{"compound": "monoclinic HfO2", "system": "N_i–Ta_Hf, charge +1, spin 1/2, about C1 symmetry, nucleus: O with 3 Hf at 2.05 to 2.08 Å, 3.16 Å from the atom with the most spin", "method": "HSE06", "remark": "this charge is never the stable one", "¹⁷O HFC principal value Aii (lowest in magnitude) [MHz]": -4.26, "¹⁷O A-tensor eigenvalue of intermediate magnitude [MHz]": -4.57, "¹⁷O principal hyperfine coupling constant (largest in magnitude) [MHz]": -22.9, "core-polarization contribution to the ¹⁷O isotropic hyperfine coupling constant [MHz]": 5.02}
{"compound": "monoclinic O2Zr", "system": "vanadium-on-Zr substitution, charge -1, spin 1, about C1 symmetry, nucleus: O with 3 Zr at 2.13 to 2.21 Å and 1 V at 2.33 Å, 2.33 Å from the atom with the most spin", "method": "HSE06", "¹⁷O HFC principal value Aii (lowest in magnitude) [MHz]": 0.24, "¹⁷O A-tensor eigenvalue of intermediate magnitude [MHz]": 0.79, "¹⁷O principal hyperfine coupling constant (largest in magnitude) [MHz]": 2.81, "core-polarization contribution to the ¹⁷O isotropic hyperfine coupling constant [MHz]": -0.57}
{"compound": "MgO", "space_group": "#225", "system": "point defect S_O, charge +1, spin 1/2, about D2h symmetry, nucleus: O with 6 Mg at 2.10 to 2.14 Å, 3.0 Å from the atom with the most spin, mean of 8 alike", "method": "HSE06", "¹⁷O HFC principal value Aii (lowest in magnitude) [MHz]": 1.78, "¹⁷O A-tensor eigenvalue of intermediate magnitude [MHz]": 1.81, "¹⁷O principal hyperfine coupling constant (largest in magnitude) [MHz]": -8.41, "core-polarization contribution to the ¹⁷O isotropic hyperfine coupling constant [MHz]": 2.69}
{"compound": "alpha-Al2O3", "system": "point defect Ir_Al, charge +3, spin 3/2, about C3 symmetry, nucleus: O with 4 Al at 1.83 to 2.03 Å, 3.48 Å from the atom with the most spin, mean of 3 alike", "method": "HSE06", "¹⁷O HFC principal value Aii (lowest in magnitude) [MHz]": -0.05, "¹⁷O A-tensor eigenvalue of intermediate magnitude [MHz]": -0.25, "¹⁷O principal hyperfine coupling constant (largest in magnitude) [MHz]": -3.24, "core-polarization contribution to the ¹⁷O isotropic hyperfine coupling constant [MHz]": 0.82}